Compound	System	Functional	Remark	log k_b (base 10, backward reaction, s⁻¹) at 250 °C	log10 of the reactive sticking coefficient at 250 °C
hydroxylated m-ZrO2(-111) with 4.5 bridging OH/nm²	reaction O-H* + SiMe2(NMe2)2 → O-SiMe2(NMe2)* + HNMe2 (SiMe2(NMe2)2 = bis(dimethylamino)dimethylsilane), A = 1.33 nm², P = 10 Pa	transition-state theory on ωB97M-V//r2SCAN+rVV10	r2SCAN+rVV10 missed its lab check on sticking probabilities	-3.4	-3.2